DFT (PBEsol) run on Cu2Sb-type MnAlGe (P4/nmm, No. 129), substitutional Pd on the Al site (PdAl), 1 out of 8 finished: density of states within about 0.4 eV of the Fermi level = 0.477 states/eV per atom, spin polarisation near the Fermi level = -18.56 %, net spin moment of the cell = 14.78 μB, largest spin moment on one atom = 1.912 μB
DFT (r2SCAN) run on Fe4RhPd4 (I4/mmm), neutral Pd vacancy, 27-atom cell finished: density of states within about 0.4 eV of the Fermi level = 0.752 states/eV per atom, spin polarisation near the Fermi level = -61.25 %, net spin moment of the cell = 44.99 μB, largest spin moment on one atom = 3.347 μB
HISS run on Ti4Rh3 (R-3, No. 148) finished: density of states within about 0.4 eV of the Fermi level = 0.665 states/eV per atom
HLE17 run on Ca5AuZn4 (P4/mmm) finished: density of states within about 0.4 eV of the Fermi level = 0.731 states/eV per atom
rVV10 run on VSn2Pt2Se10 (P-3m1, No. 164), neutral vanadium on the Pt site, supercell of 45 atoms finished: density of states within about 0.4 eV of the Fermi level = 0.408 states/eV per atom, spin polarisation near the Fermi level = 54.44 %, net spin moment of the cell = 4.876 μB, largest spin moment on one atom = 1.515 μB
hybrid DFT (HSE06) run on Pd12CuSn3 (P4/mmm, No. 123) finished: density of states within about 0.4 eV of the Fermi level = 0.464 states/eV per atom
DFT (r2SCAN) run on Pd8PtTe6 (P1, No. 1), distant pair finished: density of states within about 0.4 eV of the Fermi level = 0.529 states/eV per atom, interaction energy of the pair (negative for attraction) = 0.096 eV
DFT (PBEsol) run on Hf4AlP (P4/mcc, No. 124) finished: density of states within about 0.4 eV of the Fermi level = 0.627 states/eV per atom, shear modulus (Hill average) = 86.02 GPa, Young's modulus (Hill average) = 213.5 GPa, elastic constant C11 = 220.5 GPa, elastic constant C12 = 99.76 GPa, elastic constant C13 = 87.77 GPa
HISS run on Ba2Au (P-3m1, No. 164), substitutional Ag on the Au site (AgAu), 1 out of 9 finished: density of states within about 0.4 eV of the Fermi level = 0.747 states/eV per atom
AM05 run on Ir2ZnGa (Fm-3m, No. 225), substitutional Cd on the Ga site (CdGa), 1 out of 8 finished: density of states within about 0.4 eV of the Fermi level = 0.374 states/eV per atom
hybrid DFT (HSE06) run on Sc3Pd4Ag (R-3m, No. 166) finished: density of states within about 0.4 eV of the Fermi level = 0.468 states/eV per atom
DFT (r2SCAN) run on PtPd2Te3Se3 (P3m1), neutral Te-on-Pt antisite, 36-atom cell finished: density of states within about 0.4 eV of the Fermi level = 0.386 states/eV per atom
DFT-LDA run on YMn2Ge2 (I4/mmm, No. 139), neutral Y self-interstitial (Y_i), supercell of 25 atoms finished: density of states within about 0.4 eV of the Fermi level = 0.837 states/eV per atom, spin polarisation near the Fermi level = -12.18 %, net spin moment of the cell = 24.77 μB, largest spin moment on one atom = 2.831 μB
SOGGA run on Pt4Pd3Ni (C2/m), neutral Pd-on-Pt antisite (next to 1 Ni, 7 Pd and 4 Pt), 32-atom cell finished: density of states within about 0.4 eV of the Fermi level = 1.572 states/eV per atom, spin polarisation near the Fermi level = -18.29 %, net spin moment of the cell = 7.841 μB, largest spin moment on one atom = 0.822 μB
DFT (PBEsol) run on La2CrAl3 (P6_3/mmc, No. 194), substitutional W on the Cr site (WCr), 1 out of 6 finished: density of states within about 0.4 eV of the Fermi level = 0.709 states/eV per atom, spin polarisation near the Fermi level = -14.14 %, net spin moment of the cell = 12.63 μB, largest spin moment on one atom = 2.969 μB
DFT (r2SCAN) run on cubic Laves phase LaAl2, substitutional In on the Al site (InAl), 1 out of 16 finished: density of states within about 0.4 eV of the Fermi level = 0.549 states/eV per atom